An ordered monolayer of the thiol C4H10S (R-SH → RS* + ½ H2, R = butyl) on pristine Co(0001) (3.81 molecules per nm², 1 per cell) was studied in optB88-vdW on rev-vdW-DF2 geometries (remark: this kind of calculation missed its lab check; such changes were mostly too negative; noisy by about 0.05 eV), where its coating-induced work function change equals -1.84 eV. Within ωB97M-V//ωB97X-D3(BJ), the gas-phase dissociative electron attachment e⁻ + TaHCl2 → TaHCl⁻ + Cl (remark: not checked against measurements; a ground state's spin is unsure) is found to have a thermodynamic threshold energy at 0 K of 3.82 eV. Within PBEsol on r2SCAN+rVV10 geometries, Ga-doped anatase TiO2 with 2 Ga substituting for Ti and 1 oxygen vacancy per 12 formula units (lowest arrangement found, stress-free, space group C2/m, the ideal anatase cell's axes a ≤ b) (remark: not checked against measurements) is found to have a mean Born effective charge Z*aa of Ti of 6.08 e, an average Born dynamical charge of Ti along b of 5.80 e, a site-averaged BEC of Ti along c of 5.51 e, a mean Born effective charge Z*aa of Ga of 4.02 e, an average Born dynamical charge of Ga along b of 2.83 e and a site-averaged BEC of Ga along c of 3.71 e. Within DFT-PBEsol, rutile TiO2 with 1 Al_Ti and 1 H_i per 8-f.u. cell (lowest arrangement found, (101) film clamped to the lattice of IrO2, space group P1) (remark: not checked against measurements; for one orientation of the dopants) is found to have a calculated E_gap of 2.23 eV.